W2CuYBa4O12 [R-3m]
functional: DFT-r2SCAN
formation energy: -2.87 eV/atom

strontium vanadium oxide SrV3O7 [Pmmn]
functional: r²SCAN+U
formation energy: -2.72 eV/atom

AlGa3SbAs3 [R3m], nonmagnetic calculation
functional: r²SCAN+rVV10
formation energy: -0.38 eV/atom

Nb3As5O15 [Pnc2]
functional: r²SCAN+rVV10
formation energy: -1.93 eV/atom

Al4In4Cu8Te15I [P1]
functional: HSEsol
formation energy: -0.40 eV/atom

ZrMnFe intermetallic [Cmcm]
functional: DFT-r2SCAN
formation energy: -0.12 eV/atom

dilithium diselenide [P-1]
functional: DFT-HSE06
formation energy: -0.99 eV/atom

lanthanum mononitride [I4mm]
functional: DFT-r2SCAN
formation energy: -1.53 eV/atom
measured: LaN (Fm-3m): formation enthalpy -72 kcal/mol (298 K)